First-principles data

Calculations on Pb3SeTe2 (Immm) (+1% biaxial strain in the (001) plane) with BEEF-vdW yield a calculated direct gap Eg,dir of 0.783 eV.
Calculations on CdI2-type SnSe₂ (+2.25% shear deformation between [112̄0] and [0001]) with SCAN0 yield a calculated direct gap Eg,dir of 2.773 eV. In the lab, unstrained SnSe2 (CdI2 type (C6), P-3m1) shows a smallest direct gap of 1.62 eV (direct transition, optical absorption).